Computed values

- Cu2MgSiS4 (No. 31): r²SCAN net magnetic moment 0.0 μB per atom
- monoclinic UFeGe (P21/m): r²SCAN (remark: the magnetic order is undecided) net magnetic moment 0.0 μB per atom
- Sr3Zr2O7 (No. 139): HSE06 with spin-orbit coupling where it matters, at 300 K density-of-states mass of the electrons in HSE06 1.04 mₑ
- TiMnPt2 (P4/mmm), (111) surface: r²SCAN surface energy 1.8 J/m²
- TaBSe (No. 166): rev-vdW-DF2 volume 15 Å³ per atom
- BaZnAs2O7 (No. 14), (110)-oriented surface: r²SCAN surface energy 0.6 J/m²
- Ge2P2Se5 (P-3m1), (01-11) surface: r2SCAN+rVV10 (remark: perhaps lowered by a distortion) surface energy 0.2 J/m²
- NaMnFe2(PO4)3 (No. 15): r2SCAN+U largest atomic moment 4.28 μB, magnetisation 0.00 T, lead of parallel spins over the best other order -19 meV per magnetic atom
- Ca3UO6 (R-3), (01-12) surface: the study of adsorption in HSE06+D4 (starting from r2SCAN's structures) adsorption energy of H by HSE06+D4 -1.00 eV
- Y16Rh15In (No. 225), (331)-oriented surface: r²SCAN surface energy 1.4 J/m²
- CuAlTe2 (I-42d): r2SCAN+rVV10 density-of-states mass of the electrons 1.13 mₑ, density-of-states mass of the holes 0.74 mₑ, electrons' least distance to the next band, among the states near their edge 0.00 eV, electron mass in the lightest direction 0.37 mₑ, electron mass in the heaviest direction 0.43 mₑ, distance from the electrons' edge to the other spin's 0.00 eV
- rock-salt CaO (Fm-3m), interstitial Mg: the study of a defect (r2SCAN, against HSE06's band edges, with one trapped carrier's self-interaction removed) defect's formation energy in mid-gap, under the growth that favours it 2.23 eV, interstitial's formation energy in mid-gap, from its element 2.23 eV